Computed values

According to SevenNet-0 (machine-learned potential), ZnGe2O5 (space group #15) has a shear modulus (Hill average) of 56.36 GPa, a Young's modulus (Hill average) of 149.7 GPa, a Poisson's ratio (Hill average) of 0.328, a longitudinal speed of sound in a polycrystal of 6.565 km/s, a transverse speed of sound in a polycrystal of 3.320 km/s and an elastic Debye temperature of 486.8 K.

According to PET-OMat-S (machine-learned potential), Nb2VAlN2 (niobium vanadium aluminum nitride) (space group #44) has a shear modulus (Hill average) of 86.16 GPa, a Young's modulus (Hill average) of 225.6 GPa, a Poisson's ratio (Hill average) of 0.309, a longitudinal speed of sound in a polycrystal of 7.002 km/s, a transverse speed of sound in a polycrystal of 3.680 km/s and an elastic Debye temperature of 525.3 K.

According to MACE-MPA-0 (machine-learned potential), Ag4CuAu3Bi4 (space group I-42m) has a shear modulus (Hill average) of 10.66 GPa, a Young's modulus (Hill average) of 30.16 GPa, an elastic constant C11 of 72.03 GPa, an elastic constant C12 of 41.14 GPa, an elastic constant C13 of 58.23 GPa and an elastic constant C33 of 96.06 GPa.

According to PET-OMAD-S (machine-learned potential), Ga2AlB2N5 (space group R3m) has a shear modulus (Hill average) of 109.1 GPa, a Young's modulus (Hill average) of 282.9 GPa, an elastic constant C11 of 355.3 GPa, an elastic constant C12 of 196.1 GPa, an elastic constant C13 of 101.5 GPa and an elastic constant C33 of 586.0 GPa.

At the LDA level, Sb4Se4TeS (space group #10) shows a shear modulus (Hill average) of 28.21 GPa, a Young's modulus (Hill average) of 70.15 GPa, a highest zone-centre vibration of the computed cell of 203.9 cm⁻¹, an energy of mixing from Sb2Se2Te and Sb2Se2S in the R-3m structure of 20.97 meV/atom and a Poisson's ratio (Hill average) of 0.243.

At the r2SCAN level, Ga3NP2 (space group #44) shows a shear modulus (Hill average) of 68.20 GPa, a Young's modulus (Hill average) of 169.3 GPa, a Poisson's ratio (Hill average) of 0.241, a Vickers hardness (empirical estimate) of 10.30 GPa and a longitudinal speed of sound in a polycrystal of 6.546 km/s.

At the vdW-DF2 level, YTeCl (space group #129) shows a shear modulus (Hill average) of 25.45 GPa, a Young's modulus (Hill average) of 66.40 GPa, an elastic constant C11 of 81.26 GPa, an elastic constant C12 of 48.95 GPa and an elastic constant C13 of 36.04 GPa.

At the MACE-MPA-0 (machine-learned potential) level, Pd3Ag2AuO6 (palladium silver gold oxide) (space group #10) shows a shear modulus (Hill average) of 30.67 GPa, a Young's modulus (Hill average) of 84.47 GPa, a highest zone-centre vibration of the computed cell of 498.6 cm⁻¹, an energy of mixing from PdAgO2 and PdAuO2 in the Pmmm structure of -9.791 meV/atom, a Poisson's ratio (Hill average) of 0.377 and a longitudinal speed of sound in a polycrystal of 4.351 km/s.

At the PBEsol level, Pb4Cd2Se5S (space group #12) (remark: doubtful: it relaxed to a cell whose proportions differ from the given one's by over 8%) shows a shear modulus (Hill average) of 25.80 GPa, a Young's modulus (Hill average) of 67.43 GPa, a highest zone-centre vibration of the computed cell of 198.4 cm⁻¹, an energy of mixing from Pb2CdS3 and Pb2CdSe3 in the Immm structure of 2.028 meV/atom, a Poisson's ratio (Hill average) of 0.307 and a longitudinal speed of sound in a polycrystal of 3.425 km/s.

At the MACE-MPA-0 (machine-learned potential) level, NaAg3TiS4 (sodium silver titanium sulfide) (space group #215) shows a shear modulus (Hill average) of 9.90 GPa, a Young's modulus (Hill average) of 26.59 GPa, an elastic constant C11 of 46.72 GPa, an elastic constant C12 of 19.03 GPa, an elastic constant C44 of 7.89 GPa and a Poisson's ratio (Hill average) of 0.343.

At the PET-OMat-S (machine-learned potential) level, HfTi2GeC4 (space group #156) shows a shear modulus (Hill average) of 51.49 GPa, a Young's modulus (Hill average) of 138.7 GPa, an elastic constant C11 of 243.7 GPa, an elastic constant C12 of 124.3 GPa, an elastic constant C13 of 124.0 GPa and an elastic constant C33 of 161.2 GPa.

According to PBEsol, PbGeSn2S3Se (space group Pm) has a shear modulus (Hill average) of 19.19 GPa, a Young's modulus (Hill average) of 50.64 GPa, a highest zone-centre vibration of the computed cell of 226.8 cm⁻¹, an energy of mixing from Pb2Sn2S3Se and Ge2Sn2S3Se in the Pm structure of 16.25 meV/atom, a Poisson's ratio (Hill average) of 0.319 and a longitudinal speed of sound in a polycrystal of 3.494 km/s.